1. high-temperature clinoenstatite (MgSiO3) [C2/c], (001) surface, 4.9 Å film: DFT (LDA) (remark: doubtful: it includes the strain energy of another functional's geometry) surface energy 1.23 J/m2
2. Nb2AsP [Pc], (010) surface, 19.1 Å film: DFT-PBEsol surface energy 2.18 J/m2
3. ilmenite-type magnesium metagermanate (0001) [R$\bar{3}$], 4.6 Å film: DFT-r2SCAN surface energy 1.16 J/m2
4. Ni$_3$Fe (100) [Pmmn], 4.1 Å film: DFT-PBE surface energy 1.96 J/m2
5. Co$_5$Pt (001) [P2/m], 6.1 Å film: DFT-PBEsol surface energy 2.77 J/m2
6. SrHg (110) [Pm$\bar{3}$m], 8.5 Å film: RPBE surface energy 0.71 J/m2
7. CaGa$_2$ (10$\bar{1}$0) [P6$_3$/mmc], 7.7 Å film: PET-OMat-S (machine-learned potential) surface energy 1.17 J/m2
8. Ga$_2$Al$_3$P$_2$As$_3$ (100) [Imm2], 8.0 Å film: PBEsol+D3(BJ) (remark: doubtful: it includes the strain energy of another functional's geometry) surface energy 1.08 J/m2
9. AlB$_2$N$_3$ (010) [Cc], 12.1 Å film: DFT-PBEsol surface energy 2.25 J/m2
10. Fe$_2$CoNi (110) [Pmmm], 4.1 Å film: PET-OMat-S (machine-learned potential) surface energy 2.05 J/m2
11. Au$_6$Ag (001) [C2/m], 12.7 Å film: PBE+D3 (remark: doubtful: it includes the strain energy of another functional's geometry) surface energy 1.71 J/m2
12. Ge$_3$C (11$\bar{2}$0) [P$\bar{6}$m2], 9.1 Å film: DFT-PBE surface energy -0.19 J/m2
13. Co$_2$CdSi (110) [P4/mmm], 7.9 Å film: DFT-PBE surface energy 1.54 J/m2
14. ordered In$_{0.5}$Al$_{0.5}$N (010) [Cm], 8.3 Å film: BLYP+D3 (remark: doubtful: it includes the strain energy of another functional's geometry) surface energy 1.93 J/m2
15. GeHfO$_4$ (010) [P2$_1$/m], 7.8 Å film: DFT-PBEsol surface energy 0.56 J/m2
16. Si3CGe2 [P3m1], (11-20) surface, 5.4 Å film: DFT-PBE (remark: doubtful: it includes the strain energy of another functional's geometry) surface energy 0.62 J/m2